orthorhombic BaPt2Si (space group Pmmn) by optPBE-vdW -> D(E) averaged from about 0.2 eV below to about 0.2 eV above EF 0.388 states/eV per atom
tetragonal MgAu5Zn2 (space group I4/mmm) by GGA-PBEsol -> D(E) averaged from about 0.2 eV below to about 0.2 eV above EF 0.232 states/eV per atom, shear modulus (VRH average) 32.34 GPa, polycrystalline Young's modulus (Hill) 90.09 GPa, elastic stiffness constant C11 184.4 GPa, elastic stiffness constant C13 131.0 GPa, elastic stiffness constant C33 160.0 GPa
tetragonal Cu2TlSe2 (space group I4/mmm) by GGA-PBEsol -> D(E) averaged from about 0.2 eV below to about 0.2 eV above EF 0.449 states/eV per atom
CoCu (space group C2) by WC -> D(E) averaged from about 0.2 eV below to about 0.2 eV above EF 0.879 states/eV per atom, spin polarization near EF -61.34 %, highest spin magnetic moment among all atomic sites 1.659 μB
trigonal Ba2NiAg3Si2 (space group P3m1) by r2SCAN-L -> D(E) averaged from about 0.2 eV below to about 0.2 eV above EF 0.451 states/eV per atom
monoclinic ZrTiSe4 (space group P2/m), -3% biaxial strain in the (001) plane by r2SCAN+rVV10 -> D(E) averaged from about 0.2 eV below to about 0.2 eV above EF 0.134 states/eV per atom
tetragonal TiIrGa5 (space group P4/mmm) by mBEEF -> D(E) averaged from about 0.2 eV below to about 0.2 eV above EF 0.434 states/eV per atom
tetragonal ZrNbTa2Ge2 (space group P4mm) by HSE06 hybrid DFT -> D(E) averaged from about 0.2 eV below to about 0.2 eV above EF 0.314 states/eV per atom